Simulation summary

DFT-HSE06 run on cubic strontium polonide in Fm-3m finished: computed least direct gap = 2.41 eV